Relaxed structures from a DFT study of these cases:
- methoxo(methyl)bis(methylcyclopentadienyl)hafnium adsorbed on α-cristobalite SiO2(101) with 4.9 Si-H per nm²
- the reaction Si-H* + Hf(MeCp)2Me(OMe) → Si-OMe* + HfH(MeCp)2Me (Hf(MeCp)2Me(OMe) = methoxo(methyl)bis(methylcyclopentadienyl)hafnium) on α-cristobalite SiO2(101) with 4.9 Si-H per nm²
- the reaction Si-H* + Hf(MeCp)2Me(OMe) → Si-Hf(MeCp)2(OMe)* + CH4 (Hf(MeCp)2Me(OMe) = methoxo(methyl)bis(methylcyclopentadienyl)hafnium) on α-cristobalite SiO2(101) with 4.9 Si-H per nm²

They can include metastable forms and reference structures, such as a clean host or a free molecule. Learned potentials proposed many of the starting structures, and made any amorphous part.

A molecule (C13H18Hf), relaxed in r2SCAN+rVV10:
32
C13H18Hf
H -0.337 -0.872 -1.569
Hf 0.027 0.267 -0.171
C -1.963 0.69 1.282
C -2.473 0.077 0.117
C -3.152 -1.251 0.031
C -2.243 0.971 -0.963
C -1.604 2.126 -0.462
C -1.407 1.946 0.928
H -1.977 0.261 2.273
H -2.916 -1.752 -0.907
H -4.238 -1.133 0.085
H -2.854 -1.905 0.851
H -2.506 0.781 -1.992
H -1.288 2.98 -1.04
H -0.938 2.647 1.601
C 1.055 -1.949 0.418
C 2.149 -1.114 0.076
C 3.07 -1.309 -1.082
C 2.198 -0.073 1.029
C 1.138 -0.252 1.953
C 0.437 -1.426 1.576
H 0.749 -2.83 -0.124
H 3.706 -2.184 -0.926
H 3.72 -0.446 -1.218
H 2.515 -1.467 -2.009
H 2.908 0.741 1.027
H 0.921 0.375 2.805
H -0.419 -1.846 2.082
C 1.275 1.776 -1.256
H 1.436 2.702 -0.69
H 2.261 1.405 -1.548
H 0.748 2.065 -2.174

A slab (C13H32HfO57Si32), relaxed in r2SCAN+rVV10 with the first 40 atoms held:
135
Lattice="12.8567 0 0 -2.0524 12.6918 0 0 0 30" pbc="T T F"
H 7.08 2.814 6
H 3.353 5.987 6
H -0.375 9.16 6
H 8.755 12.333 6
H 1.73 0.184 6.474
H 10.859 3.357 6.474
H 7.132 6.53 6.474
H 3.405 9.703 6.474
O 5.86 1.102 7.332
O 2.133 4.275 7.332
O 11.262 7.448 7.332
O 7.535 10.621 7.332
Si 6.589 2.542 7.355
Si 2.862 5.715 7.355
Si -0.866 8.888 7.355
Si 8.264 12.061 7.355
Si 2.254 0.295 7.843
O 9.267 0.518 7.774
Si 11.383 3.467 7.843
O 5.539 3.691 7.774
Si 7.656 6.64 7.843
O 1.812 6.864 7.774
Si 3.929 9.813 7.843
O 10.941 10.037 7.774
O 0 2.816 7.898
O 9.129 5.989 7.898
O 5.402 9.162 7.898
O 1.675 12.335 7.898
Si 5.232 0.017 8.345
O 2.383 1.84 8.29
Si 1.505 3.19 8.345
O 11.512 5.013 8.29
Si 10.634 6.363 8.345
O 7.785 8.186 8.29
Si 6.907 9.536 8.345
O 4.058 11.358 8.29
O 7.806 2.577 8.414
O 4.078 5.75 8.414
O 0.351 8.923 8.414
O 9.481 12.096 8.414
Si 9.103 1.717 8.848
Si 5.377 4.892 8.843
Si 1.649 8.066 8.843
Si 10.778 11.24 8.842
O 10.407 2.674 8.864
O 6.681 5.846 8.866
O 2.953 9.018 8.866
O -0.774 12.193 8.866
O 5.265 0.655 9.829
O 1.526 3.819 9.832
O 10.702 6.982 9.834
O 6.914 10.166 9.839
O 8.903 1.12 10.329
O 5.178 4.294 10.328
O 1.448 7.468 10.33
O 10.571 10.646 10.327
Si 4.75 0.364 11.331
O 0.231 2.102 11.337
Si 0.975 3.537 11.319
O 9.378 5.263 11.301
Si 10.127 6.693 11.308
O 5.635 8.464 11.337
Si 6.379 9.906 11.345
O 1.932 11.626 11.31
O -0.065 4.695 11.746
O 9.081 7.856 11.689
Si 9.495 1.262 11.826
O 3.685 1.511 11.763
Si 5.796 4.447 11.812
Si 2.061 7.622 11.815
Si -1.658 10.791 11.807
O 5.374 11.051 11.845
O 10.971 0.592 11.902
O 7.263 3.779 11.898
O 3.526 6.949 11.899
O -0.186 10.133 11.858
O 9.679 2.823 12.234
O 5.942 6.001 12.235
O 2.21 9.172 12.246
Si 12.476 0.988 12.343
Si 8.779 4.161 12.325
Si 5.038 7.341 12.331
Si 1.32 10.523 12.315
O -1.525 12.34 12.256
O 5.947 0.391 12.395
O 2.199 3.586 12.371
O 11.312 6.732 12.41
O 7.626 9.886 12.382
Si 3.502 2.73 12.815
O 4.812 3.684 12.841
Si -0.224 5.891 12.83
O 1.073 6.859 12.841
Si 8.936 9.033 12.793
O 10.232 10.001 12.83
O 8.517 0.54 12.867
Si 5.166 12.214 13.019
H 12.511 1.499 13.724
H 8.819 4.687 13.7
H 5.071 7.827 13.72
H 1.321 11.035 13.695
H 8.781 8.456 14.132
H 3.276 2.244 14.177
H -0.397 5.358 14.186
H 7.702 11.49 14.294
H 6.359 1.812 14.493
H 4.203 0.221 14.748
H 6.552 9.102 14.784
H 3.162 8.133 14.989
H 1.767 9.21 15.161
C 7.263 11.171 15.225
C 6.093 1.24 15.368
C 4.929 0.433 15.516
C 6.687 9.901 15.495
O 3.605 10.084 15.459
C 2.763 8.981 15.555
Hf 4.82 11.555 15.67
C 7.194 11.931 16.41
H 9.606 0.248 16.533
C 6.788 1.21 16.591
H 2.653 8.673 16.602
H 1.206 11.246 16.626
H 7.711 1.726 16.806
H 5.186 8.02 16.825
C 6.268 9.867 16.839
C 2.845 12.607 16.824
C 6.557 11.139 17.4
C 1.776 11.746 17.408
C 6.076 0.362 17.48
C 5.645 8.704 17.538
H 1.079 12.35 17.995
H 6.4 8.144 18.097
H 2.187 10.982 18.071
H 4.879 9.019 18.249
H 6.373 11.427 18.424
H 6.338 0.152 18.506

A slab (C13H32HfO57Si32), relaxed in r2SCAN+rVV10 with the first 40 atoms held:
135
Lattice="12.8567 0 0 -2.0524 12.6918 0 0 0 30" pbc="T T F"
H 7.08 2.814 6
H 3.353 5.987 6
H -0.375 9.16 6
H 8.755 12.333 6
H 1.73 0.184 6.474
H 10.859 3.357 6.474
H 7.132 6.53 6.474
H 3.405 9.703 6.474
O 5.86 1.102 7.332
O 2.133 4.275 7.332
O 11.262 7.448 7.332
O 7.535 10.621 7.332
Si 6.589 2.542 7.355
Si 2.862 5.715 7.355
Si -0.866 8.888 7.355
Si 8.264 12.061 7.355
Si 2.254 0.294 7.843
O 9.266 0.518 7.774
Si 11.383 3.467 7.843
O 5.539 3.691 7.774
Si 7.656 6.64 7.843
O 1.812 6.864 7.774
Si 3.929 9.813 7.843
O 10.942 10.037 7.774
O 0 2.816 7.898
O 9.129 5.989 7.898
O 5.402 9.162 7.898
O 1.675 12.335 7.898
Si 5.232 0.017 8.345
O 2.383 1.84 8.29
Si 1.505 3.19 8.345
O 11.512 5.013 8.29
Si 10.634 6.363 8.345
O 7.785 8.186 8.29
Si 6.907 9.536 8.345
O 4.058 11.358 8.29
O 7.806 2.577 8.414
O 4.078 5.75 8.414
O 0.351 8.923 8.414
O 9.48 12.096 8.414
Si 9.103 1.717 8.849
Si 5.377 4.892 8.843
Si 1.65 8.065 8.844
Si 10.778 11.24 8.842
O 10.407 2.673 8.864
O 6.681 5.846 8.866
O 2.953 9.019 8.866
O -0.775 12.193 8.866
O 5.257 0.651 9.831
O 1.525 3.821 9.831
O 10.701 6.984 9.834
O 6.918 10.174 9.836
O 8.902 1.121 10.331
O 5.18 4.294 10.329
O 1.453 7.463 10.329
O 10.571 10.646 10.327
Si 4.756 0.371 11.34
O 0.249 2.098 11.344
Si 0.982 3.538 11.32
O 9.39 5.255 11.299
Si 10.131 6.689 11.309
O 5.63 8.464 11.31
Si 6.376 9.905 11.337
O 1.935 11.635 11.344
O -0.066 4.69 11.748
O 9.079 7.843 11.698
Si 9.501 1.257 11.825
O 3.696 1.521 11.777
Si 5.803 4.452 11.811
Si 2.068 7.617 11.814
Si -1.659 10.786 11.808
O 5.372 11.048 11.843
O 10.98 0.594 11.888
O 7.268 3.781 11.894
O 3.534 6.947 11.904
O -0.185 10.129 11.858
O 9.68 2.817 12.24
O 5.954 6.008 12.225
O 2.214 9.169 12.239
Si 12.482 0.985 12.344
Si 8.784 4.158 12.325
Si 5.048 7.348 12.32
Si 1.318 10.514 12.327
O -1.524 12.334 12.262
O 5.967 0.407 12.387
O 2.209 3.602 12.366
O 11.318 6.733 12.408
O 7.62 9.874 12.379
Si 3.509 2.747 12.821
O 4.82 3.698 12.846
Si -0.22 5.889 12.829
O 1.079 6.854 12.84
Si 8.931 9.026 12.794
O 10.229 9.994 12.827
O 8.534 0.525 12.869
Si 5.171 12.213 13.017
H 12.507 1.494 13.725
H 8.822 4.687 13.699
H 5.101 7.849 13.702
H 1.313 10.994 13.718
H 8.77 8.461 14.137
H 3.274 2.271 14.185
H -0.395 5.359 14.187
H 7.665 11.387 14.244
H 6.394 1.839 14.549
H 4.242 0.225 14.604
H 2.023 8.906 14.967
H 6.568 9.048 15.018
C 7.249 11.164 15.212
H 3.509 7.998 15.295
C 4.911 0.416 15.427
C 6.071 1.243 15.389
O 3.654 10.045 15.472
C 2.918 8.871 15.597
C 6.703 9.924 15.633
Hf 4.814 11.561 15.67
H 9.582 0.385 16.304
C 7.191 12.052 16.308
H 1.193 11.111 16.364
H 2.598 8.726 16.635
C 6.678 1.182 16.655
C 2.738 12.551 16.712
H 7.579 1.693 16.953
C 6.306 10.037 16.983
H 5.233 8.196 17.209
C 1.64 11.662 17.191
C 6.597 11.365 17.394
C 5.918 0.291 17.462
H 0.851 12.254 17.663
C 5.712 8.956 17.826
H 1.997 10.942 17.928
H 6.486 8.463 18.419
H 6.422 11.766 18.382
H 6.11 0.047 18.497
H 4.968 9.348 18.522
